Simulation summary

crystal & space group & method & result \\
\hline
Ti₂CP & P6₃/mmc, hexagonal & DFT-PBE & magnetization M 0.0 Bohr magnetons per atom \\
Na₃YMn₂O₆ & P1̄, triclinic & r2SCAN+U+rVV10 & V/N 12 Å³/atom \\